1. tetragonal Pt3Cu4Au (I4/mmm): r2SCAN meta-GGA modulus of rigidity 60.0 GPa, modulus of elasticity in tension 164 GPa, Poisson ratio (ν) 0.36, density 15.7 g/cm³, inverse volume compressibility 199 GPa, elastic anisotropy (universal index) 1.9
2. orthorhombic LaRuSn (Pnma): r2SCAN meta-GGA CIELAB lightness L* 72, CIE 1976 a* coordinate 2, color parameter b* -4, metric chroma C*_ab 4
3. monoclinic SrLaIn2 (P2_1/m): r2SCAN meta-GGA absorptive part ε_2 of the interband dielectric function averaged from 800 to 2500 nm 25
4. hexagonal Ta4Zn3 (P6/mmm): r2SCAN meta-GGA N_5d(E_F) of Ta in states/(eV·Ta atom) 0.54, N_3d(E_F) of Zn in states/(eV·Zn atom) 0.015
5. hexagonal Ni2Ge (P6_3/mmc): r2SCAN meta-GGA N_3d(E_F) of Ni in states/(eV·Ni atom) 0.68, N_4s(E_F) of Ge in states/(eV·Ge atom) 0.038, N_4p(E_F) of Ge in states/(eV·Ge atom) 0.31
6. orthorhombic KNaBi2Ti4O12 (Amm2): r2SCAN meta-GGA electron effective mass along b 0.79 mₑ, m_e* along a 0.79 mₑ
7. monoclinic MnV2O4 (P2_1/c): HSE06 hybrid DFT calculated lowest direct bandgap 2.71 eV
8. DySCl (P21/c): r2SCAN shifted to the HSE06 gap long-wavelength refractive index 2.15, ε_∞ 4.63, refractive index at 589 nm 2.23, birefringence in the long-wavelength limit 0.130, birefringence Δn at 589 nm 0.163, Abbe value 20
9. triclinic C7H5ClN4 (P-1): r2SCAN+rVV10 E_hull 396 meV per atom, cohesion energy 4.96 eV per atom, density 1.62 g/cm³
10. triclinic C16H20CuMo6N6O22 (P-1): r2SCAN+rVV10 bulk modulus K 32 GPa
11. triclinic C5H5O4Cl (P-1): r2SCAN+rVV10 average C Bader charge 0.70 e, average H Bader charge 0.33 e, average O Bader charge -1.24 e, average Cl Bader charge -0.20 e
12. orthorhombic MgTiZn4 (Pmmm): r2SCAN meta-GGA calculated E_g 0.0 eV